{"compound": "amorphous In-Ga-Zn-O (In:Ga:Zn = 3:1:2)", "system": "O atom (bonded to 3 In and 1 Zn; 3.94 Å from the defect) at interstitial H (charge -1; as a hydroxyl; nearest metals In at 2.5 Å, In at 2.6 Å, Zn at 2.6 Å, Zn at 2.7 Å and Zn at 2.7 Å)", "method": "HSE06 on r2SCAN geometries", "remark": "such values missed their lab check; a learned potential made the glass; metals trap two of the electrons, and in HSE06 such forms are almost never as stable as charge +1; includes a lasting rearrangement of the glass", "quadrupole coupling C_Q of ¹⁷O [MHz]": -2.11}
{"compound": "Si₄₀O₇₀ model of amorphous SiOₓ with x = 1.75", "system": "reaction Si-O + HCl → Si-Cl + H-O of one molecule with one Si-O bond, attack on Si bonded to 3 O and 1 Si, at one 1.65 Å bond chosen for a low-energy TS, the leaving O linking 2 Si at 146°", "method": "r2SCAN+rVV10", "remark": "not checked against measurements; the glass is a bond-switching model", "energy of the molecule beside the bond before it reacts (relative to the free gas and the empty glass) [eV]": -0.49}
{"compound": "surface reaction CH₃C(CH₂)OH_ads → CH₃C(CH)OH_ads + H_ads on single-crystal Pt(111)", "method": "non-spin-polarized r2SCAN+rVV10//rev-vdW-DF2", "remark": "the same calculation in rev-vdW-DF2 missed its lab check; these minima needn't be the lowest", "forward barrier from the local minimum just before the transition state [eV]": 0.594, "reverse barrier from the local minimum just after the transition state [eV]": 0.630}
{"compound": "hexagonal 2H-WSe₂ (P63/mmc) with W sites 4.17% occupied by V (6.7×10²⁰ dopants/cm³)", "system": "neutral dopants periodically arranged in the layered bulk, cell fixed to the undoped r2SCAN+rVV10 one, spin-orbit interaction omitted", "method": "LAK on r2SCAN+rVV10 geometries", "remark": "not checked against measurements; the sampled k-points may miss some valleys", "Fermi level below the valence band edge [eV]": 0.262, "Fermi level below the conduction band edge [eV]": 1.405}
{"compound": "the aqueous cleavage of the Si-Si bond of Si(OH)3-Si(SiH3)(GeH3)2 (a cluster model of SiGe) by HF", "system": "3 further explicit waters, etchant at 1 mol/L, associative path", "method": "LC-ωPBE-D3(BJ)/SMD//B3LYP-D4", "remark": "this method missed its lab check", "Gibbs energy barrier at 25 °C (largest rise from the reactants or any minimum reached first) [kJ/mol]": 74.4, "log10 of the Eyring rate per bond in s⁻¹ (25 °C, 1 mol/L of etchant)": -0.2}
{"compound": "polar orthorhombic Hf₀.₅Zr₀.₅O₂ (space group Pca2_1) with 6.25% of the cations replaced by Y and 3.12% of the anions replaced by H", "system": "zero stress, one Hf₁₅Zr₁₅Y₂O₆₂H₂ SQS supercell, coherent switching path through the t-phase", "method": "HSE06 on r2SCAN+rVV10 geometries", "remark": "not checked against measurements", "switching barrier [meV per formula unit]": 55.2}
{"compound": "hydroxylated (010) surface of β-Ga₂O₃, with terminal and bridging OH at 5.8 and 5.8 nm⁻² respectively", "system": "etch step *Ga + *OH + HBr(g) → *Ga-Br + H2O(g) (HBr turning OH into H2O), 1.37 nm² surface cell", "method": "HSE06-D3(BJ)//r2SCAN+rVV10", "remark": "not checked against measurements; a barrierless path may exist; a higher saddle may lie on the way; the saddle covers only a later part of the step; the saddle covers only part of the step", "reverse barrier (from the adsorbed products) [eV]": 0.56}
{"compound": "SiHCl₃* → SiHCl₂* + Cl* on Co-precovered Co/Si-terminated CoSi(100) (20.5 Co/nm²)", "system": "surface cell area 1.17 nm²", "method": "harmonic transition-state theory on optB88-vdW//rev-vdW-DF2", "remark": "the same calculation in rev-vdW-DF2 missed its lab check on clean surfaces' barriers; an adsorbed state may be short-lived; further bonds break past the saddle", "log10 of the backward rate constant in s⁻¹ (300 °C, per site at unit coverages)": -9.2}
{"compound": "monoclinic ZrO2", "space_group": "P21/c", "system": "As on O's site, on the O site with 3 Zr neighbours at a mean 2.09 Å, net spin 0 μB at charge +1 and 1 μB at charge 0, in a metastable form at charge +1", "method": "HISS", "remark": "it has rearranged away from the named sites; one charge is never the lowest (negative U)", "mass-weighted displacement ΔQ between the charge states (+1/0) [amu^½ Å]": 4.86, "largest displacement of an atom between the charge states (+1/0) [Å]": 0.46}
{"compound": "cubic ZnS", "system": "Er_Zn", "method": "DFT-HSE06", "remark": "this method missed its lab check", "highest stable charge [e]": 1, "lowest stable charge [e]": 0.00}
{"compound": "W", "space_group": "Im3̄m", "system": "free-standing (110) nanofilm (thickness 1.12 nm), slab of 5 atomic layers, ordered N adlayer (7 atoms/nm²) on the top surface", "method": "PBEsol + non-self-consistent spin-orbit coupling on rescaled r2SCAN geometries", "density of states at the Fermi level (per atom of the conductor) [states/(eV atom)]": 0.589}
{"compound": "amorphous In-Ga-Zn oxide (In:Ga:Zn = 1:3:6)", "system": "O atom (neighbours Ga at 1.87 Å (which has 4 O), Zn at 1.99 Å (4 O), Zn at 2.02 Å (4 O), Zn at 2.26 Å (3 O); 3.45 Å from the defect) at an O vacancy (charge 0; the missing O was bonded to 4 Zn; nearest metals Zn at 1.6 Å, Zn at 1.8 Å, Zn at 1.8 Å, Zn at 2.9 Å and Zn at 3.1 Å)", "method": "DFT-r2SCAN", "remark": "such values missed their lab check; a learned potential made the glass; the sign means little, as η is near 1", "quadrupole coupling C_Q of ¹⁷O [MHz]": 1.64, "field-gradient asymmetry η": 0.93}
{"compound": "C/Al₃Ta(110) (Al-terminated surface)", "system": "1.4 C/nm², most stable site", "method": "rev-vdW-DF2", "vibrational frequency of C in the fixed host (lowest of three modes) [cm⁻¹]": 458, "vibrational frequency of C in the fixed host (middle of three modes) [cm⁻¹]": 534, "vibrational frequency of C in the fixed host (highest of three modes) [cm⁻¹]": 545}
{"compound": "Si₂Ge≡Ge• centre near the SiO₂/relaxed Si₀.₇₅Ge₀.₂₅(001) interface", "system": "0.9 Å into the Si0.75Ge0.25 from interface 1, total charge 0, reaction: Ge• + HCl → Ge-Cl + H", "method": "DFT-r2SCAN", "remark": "one path at one site in one model; the released atom ends up bonded, not free; an end point may not be fully relaxed; the climb out of an intermediate well exceeds this barrier; more than one step, with one saddle converged; the path dips below its start; not checked against measurements", "forward barrier [eV]": 0.21}
{"compound": "Hf(CH₃)* → Hf(CH₂)* + H* on Si-terminated HfSi(210) (b < c < a)", "method": "harmonic transition-state theory on r2SCAN+rVV10//rev-vdW-DF2", "remark": "the same calculation in rev-vdW-DF2 missed its lab check on barriers", "log10 of the forward rate constant in s⁻¹ (200 °C)": 2.7, "log10 of the forward rate constant in s⁻¹ (300 °C)": 4.5, "log10 of the forward rate constant in s⁻¹ (400 °C)": 5.7, "log10 of the backward rate constant in s⁻¹ (300 °C, per site at unit coverages)": 8.0}
{"compound": "aqueous HF cleaving the Si-O bond of Si(C(CH₃)₃)(OH)₂-OSiH₃ (low-k film or silane monolayer, cluster model)", "system": "associative pathway, 3 additional explicit waters, etchant concentration 1 mol/L", "method": "LC-ωPBE-D3(BJ)/SMD//B3LYP-D4", "remark": "this method missed its lab check; the change with temperature is unreliable", "log10 of the Eyring rate per bond in s⁻¹ (80 °C, 1 mol/L of etchant)": -0.9}